First-principles data

trigonal CuAgPd (No. 156) by r2SCAN meta-GGA → electrical resistivity at 300 K 3.5 μΩ-cm